Calculated properties

According to transition-state theory on optB88-vdW//r²SCAN+rVV10 (no better than guessing on published processes), the initial uptake of MoOCl4 with no inhibitor on (100) face of Cu2O with 5.6 bridging OH groups per square nanometer, as a model of natively oxidized copper, against amorphous SiO2 with 4.1 OH groups per square nanometer (precursor at 10 Pa) (remark: r2SCAN+rVV10 missed its lab check on sticking probabilities; first steps on ideal surfaces, not a film's selectivity; one patch of a glass that a learned potential made; the slab has a lower form; this approach missed its lab check on selectivity; uptake on oxidised Cu may be too high) has a log10 of the uptake rate ratio, surface-oxidized Cu versus SiO2, 250 °C of 1.1, a log10 of the uptake rate ratio, surface-oxidized Cu versus SiO2, 400 °C of 1.9 and a log10 of the uptake rate ratio, surface-oxidized Cu versus SiO2, 550 °C of 2.4.